Compound  Space group  Theory  Result
hexagonal Ca1 Cu2 Zn1  P6₃/mmc  r²SCAN  ρλ figure of merit along the worst transport axis 20.3 ×10⁻¹⁶ Ω m²
orthorhombic Ca1 In6 Mg6  Immm  r²SCAN  ρλ figure of merit along the worst transport axis 24.6 ×10⁻¹⁶ Ω m²
tetragonal N1 Sn2 Sr4  I4₁/amd  r²SCAN  ρλ figure of merit along the worst transport axis 119 ×10⁻¹⁶ Ω m²; degree of transport spin polarisation 17 %
orthorhombic Al2 Si1 Sn1 Sr3  Imm2  r²SCAN  ρλ figure of merit along the worst transport axis 352 ×10⁻¹⁶ Ω m²
hexagonal Fe1 Pd5  P-62m  r²SCAN  ρλ figure of merit along the worst transport axis 14.8 ×10⁻¹⁶ Ω m²; degree of transport spin polarisation 54 %
tetragonal Mn1 Pt6 W1  P4/mmm  r²SCAN  ρλ figure of merit along the worst transport axis 34.5 ×10⁻¹⁶ Ω m²
hexagonal Au2 Ga3 Mg3 Pt1  P-62m  r²SCAN  ρλ figure of merit along the worst transport axis 14.3 ×10⁻¹⁶ Ω m²
monoclinic Ni7 P4 Ti3  C2/m  r²SCAN  ρλ figure of merit along the worst transport axis 31.3 ×10⁻¹⁶ Ω m²
orthorhombic Au7 Ba1 Pt5  Imm2  r²SCAN  ρλ figure of merit along the worst transport axis 20.1 ×10⁻¹⁶ Ω m²
ScCo6Si4  P-6m2  r²SCAN  ρλ figure of merit along the worst transport axis 26.2 ×10⁻¹⁶ Ω m²; degree of transport spin polarisation 17 %
tetragonal Ca1 In2 Y1  P4/mmm  r²SCAN  ρλ figure of merit along the worst transport axis 17.6 ×10⁻¹⁶ Ω m²
monoclinic C3 Mo2 S3 Ti4  C2/c  r²SCAN  ρλ figure of merit along the worst transport axis 37.4 ×10⁻¹⁶ Ω m²
orthorhombic Ag1 Ga1  Pmmn  r²SCAN  ρλ figure of merit along the worst transport axis 12.6 ×10⁻¹⁶ Ω m²
BaEu2PtO5  P-4b2  r²SCAN  ρλ figure of merit along the worst transport axis 129 ×10⁻¹⁶ Ω m²; degree of transport spin polarisation 100 %
Fe2Co3Si  Cmmm  r²SCAN  ρλ figure of merit along the worst transport axis 17.3 ×10⁻¹⁶ Ω m²; degree of transport spin polarisation 85 %
monoclinic Cr1 Rh1 Te4  P2/m  r2SCAN+rVV10  ρλ figure of merit along the worst transport axis 47.3 ×10⁻¹⁶ Ω m²
orthorhombic Ga1 In8 Sn2  Immm  r²SCAN  ρλ figure of merit along the worst transport axis 13.3 ×10⁻¹⁶ Ω m²
Ta2Nb3Al  Cmmm  r²SCAN  ρλ figure of merit along the worst transport axis 13.7 ×10⁻¹⁶ Ω m²
Sc2CoGa8  P4/mmm  r²SCAN  ρλ figure of merit along the worst transport axis 25.5 ×10⁻¹⁶ Ω m²
rhombohedral C1 Hf6 Sn1  R-3  r²SCAN  ρλ figure of merit along the worst transport axis 27.7 ×10⁻¹⁶ Ω m²
tetragonal Ca2 Pd5 Sb1 Zn2  P4/mbm  r²SCAN  ρλ figure of merit along the worst transport axis 38.9 ×10⁻¹⁶ Ω m²
tetragonal Ca1 La1 Mg1 Zn1  P4mm  r²SCAN  ρλ figure of merit along the worst transport axis 24.7 ×10⁻¹⁶ Ω m²; degree of transport spin polarisation -11 %
tetragonal Mg1 Ru5 V4  P4/mmm  r²SCAN  ρλ figure of merit along the worst transport axis 77.3 ×10⁻¹⁶ Ω m²; degree of transport spin polarisation 12 %
hexagonal Ca1 Co3 Si2  P6/mmm  r²SCAN  ρλ figure of merit along the worst transport axis 27.8 ×10⁻¹⁶ Ω m²